transition-state theory on ωB97M-V//r2SCAN+rVV10 gives the reaction O-H* + Ru(EtCp)2 → O-Ru(EtCp)* + EtCpH (Ru(EtCp)2 = bis(ethylcyclopentadienyl)ruthenium) at a full inhibitor layer of acetylacetone (enol) (bound by Hacac + OH* → C5H7O2* + H2O; 3.3 per nm²) on amorphous HfO$_{2}$ with 6.7 OH/nm² (at a gas pressure of 10 Pa, in a 1.19 nm² simulation cell) (remark: not checked against measurements; a higher saddle may lie on the way; a surface atom is drawn up, over an unknown barrier; an unconfirmed saddle; crowded by its periodic images; one patch of a glass that a learned potential made; with estimated vibrations) a common logarithm of the net per-site reaction rate in s⁻¹ at 150 °C, competition from other reactions ignored of -51.2, a common logarithm of the net per-site reaction rate in s⁻¹ at 250 °C, competition from other reactions ignored of -41.7 and a common logarithm of the net per-site reaction rate in s⁻¹ at 350 °C, competition from other reactions ignored of -35.3.

transition-state theory on optB88-vdW//r2SCAN+rVV10 predicts that the reaction RuO4 → RuO3* + O* at a full inhibitor layer of 1,3-dimethylimidazol-2-ylidene (bound by IMe → C5H7N2* + ½ H2; 3.4 per nm²), less one molecule per cell, on Cu (111), bare (at a gas pressure of 10 Pa, in a 1.48 nm² simulation cell) (remark: not checked against measurements; the inhibitors move aside, over an unknown barrier; the product can fall back, so it assumes a further step that takes 1 s; with estimated vibrations) has a common logarithm of the net per-site reaction rate in s⁻¹ at 150 °C, competition from other reactions ignored of -5.1, a common logarithm of the net per-site reaction rate in s⁻¹ at 250 °C, competition from other reactions ignored of -4.0 and a common logarithm of the net per-site reaction rate in s⁻¹ at 350 °C, competition from other reactions ignored of -3.2.

transition-state theory on optB88-vdW//r2SCAN+rVV10 predicts that the reaction HfCp(NMe2)3 → C11H22HfN3* + H* (by C-H scission; HfCp(NMe2)3 = (cyclopentadienyl)tris(dimethylamido)hafnium) at a full inhibitor layer of methanesulfonic acid (bound by MeSO3H → CH3SO3* + ½ H2; 6.1 per nm²) on bare W(110) (1.48 nm² cell, gas at 10 Pa) (remark: not checked against measurements; a product has no bond to the surface, and might desorb; an inhibitor lifts off the surface, over an unknown barrier; an unconfirmed saddle; assumes that the H is carried off; includes a rearrangement of the surface; the inhibitors move aside, over an unknown barrier; with estimated vibrations) has a common logarithm of the net per-site reaction rate in s⁻¹ at 150 °C, competition from other reactions ignored of -9.5, a common logarithm of the net per-site reaction rate in s⁻¹ at 250 °C, competition from other reactions ignored of -9.0 and a common logarithm of the net per-site reaction rate in s⁻¹ at 350 °C, competition from other reactions ignored of -8.7.

transition-state theory on optB88-vdW//r2SCAN+rVV10 gives the reaction RuCp2 → C10H9Ru* + H* (by C-H scission, with the H going to the surface's N; RuCp2 = bis(cyclopentadienyl)ruthenium) at a full inhibitor layer of bis(dimethylamino)dimethylsilane (bound by SiMe2(NMe2)2 → SiC4H12N* + C2H6N*; 1.1 per nm²), less one molecule per cell, on bare TiN(100) surface (at a gas pressure of 10 Pa, in a 1.78 nm² simulation cell) (remark: not checked against measurements; the product can fall back, so it assumes a further step that takes 1 s; with estimated vibrations) a common logarithm of the net per-site reaction rate in s⁻¹ at 150 °C, competition from other reactions ignored of -9.5, a common logarithm of the net per-site reaction rate in s⁻¹ at 250 °C, competition from other reactions ignored of -10.1 and a common logarithm of the net per-site reaction rate in s⁻¹ at 350 °C, competition from other reactions ignored of -10.4.